DFT (r2SCAN) predicts that LaCuGa₂ (No. 65) has a shear modulus of 46.8 GPa, an elastic modulus of 118 GPa, a Poisson ratio (ν) of 0.26, a ρ of 6.96 g/cm³, a bulk modulus −V(∂P/∂V) of 82.1 GPa and a universal elastic anisotropy index of 0.45. r2SCAN+U gives Bi₂MnRuO₈ (No. 65) a shear modulus of 72.9 GPa, an elastic modulus of 190 GPa, a Poisson ratio (ν) of 0.30, a ρ of 7.78 g/cm³, a bulk modulus −V(∂P/∂V) of 156 GPa and a universal elastic anisotropy index of 1.9. DFT (r2SCAN) gives Mg2AgAu4In (R-3m) a shear modulus of 17.0 GPa, an elastic modulus of 48.4 GPa, a Poisson ratio (ν) of 0.42, a ρ of 12.2 g/cm³, a bulk modulus −V(∂P/∂V) of 104 GPa and a universal elastic anisotropy index of 41. DFT (r2SCAN) gives Zr₂Zn₂In (No. 65) a shear modulus of 65.7 GPa, an elastic modulus of 164 GPa, a Poisson ratio (ν) of 0.25, a ρ of 7.53 g/cm³, a bulk modulus −V(∂P/∂V) of 110 GPa and a universal elastic anisotropy index of 0.49.